V4GaC3 [P63/mmc]
functional: HSE
average DOS within approximately ±0.4 eV of the Fermi level: 0.283 states/eV per atom

InAuCuBi(11-20) [P3m1], film 8.7 angstroms in thickness
functional: DFT-LDA
work function Φ: 4.65 eV

BiGaO3 [P21/c], (001) surface, 3.8 Å film
functional: vdW-DF-C09
calculated Eg: 3.36 eV

Au4In5Sn3 [Fmm2]
functional: r²SCAN
lattice parameter a: 9.414 Å
lattice constant b: 9.414 Å
lattice constant c: 13.14 Å

SrMg2Rh2(100) [P4/mbm], film 3.9 angstroms in thickness
functional: DFT-LDA
average DOS within approximately ±0.2 eV of the Fermi level: 0.385 states/eV per atom

SrSnF6 [Fm-3m], (001) surface, 13.1 Å film
functional: HSE
ionisation energy: 10.59 eV

HfTi2Ru6Fe3C3 [C2/m]
functional: GGA-PBEsol
average DOS within approximately ±0.4 eV of the Fermi level: 0.484 states/eV per atom
ΔE_mix vs. P4/mmm HfRu2FeC and P4/mmm TiRu2FeC: 2.749 meV per atom

Mg2CdS2Te [Cm]
functional: r²SCAN
lattice parameter a: 6.768 Å
lattice constant b: 3.907 Å
lattice constant c: 9.622 Å
D_calc: 4.605 g/cm^3
average nearest-neighbor distance: 2.713 Å
avg. distance from Cd to its 6 NNs: 2.858 Å